DFT results

When H5AsP2O10 (P-1) is calculated with rev-vdW-DF2, the energy of mixing ΔE_mix (reference states: H5As3O10 and H5P3O10, both in space group P-1) is -49.55 meV/atom.